Calculated properties

Compound; Space group; System; Method; Remark; Result; measured
Ag2Zn2AlGaSe6; P1, no. 1; -4.5% uniaxial strain along [010], other dimensions held; HSE06; -; calculated band gap E_g 1.40 eV; -
SrPtGa2Si; I4mm, no. 107; -; HSE06; -; density of states within about 0.2 eV of the Fermi energy 0.316 states/eV per atom; -
CuBr2; C2/m, no. 12; -; rev-vdW-DF2; -; calculated band gap E_g 0.00 eV; -
Si4Se5S; C2/m, no. 12; -; MACE-MPA-0 (machine-learned potential); "doubtful: it relaxed to a cell whose proportions differ from the given one's by over 8%; without LO-TO splitting"; maximum zone-center phonon frequency (no LO-TO splitting) 346 cm^-1; -
Fe3Co3Pd2; P4mm, no. 99; -; r2SCAN; -; net magnetization 1.89 μB/atom; -
Ga5As4Sb; R-3m, no. 166; -; r2SCAN; -; calculated band gap E_g 0.00 eV; -
CdSn2O3; P4mm, no. 99; -; HSE06+D3(BJ); -; calculated band gap E_g 0.62 eV; -
HgS; R3m, no. 160; -; HSE06; -; calculated band gap E_g 0.46 eV; HgS (cinnabar (alpha), P3121): band gap = 2.1 eV (direct)
AgZnTaO4; I-4, no. 82; -; MS-B86bl; -; m_e* 0.53 m0; -
Ti2RuNiBi2; I-42d; -0.8% biaxial strain in the (001) plane; r2SCAN; -; calculated band gap E_g 0.45 eV; -
CuFeBi; P4/nmm, no. 129; +1.6% uniaxial strain along [001]; PBEsol; -; average volume per atom 16.9 Å3/atom; -
Hf4CO; Cmmm, no. 65; -; r2SCAN; -; "crystallographic density D_x 13.02 g/cm³; average nearest-neighbor distance ⟨d_NN⟩ 2.227 angstrom"; -
InAl3PAs3; Pmm2, no. 25; -; r2SCAN; -; bulk modulus B_0 75 GPa; -
Si3Ge4; C2/m, no. 12; at 1 GPa; r2SCAN; -; calculated band gap E_g 0.75 eV; -
InGaP2; R3m, no. 160; R3m order with 38% unlike pairs; PET-MAD-S 1.6+D3(BJ) (machine-learned potential); -; average volume per atom 22.6 Å3/atom; -
Cu3Ni2; P-3m1, no. 164; -; HSE06; -; calculated band gap E_g 0.00 eV; -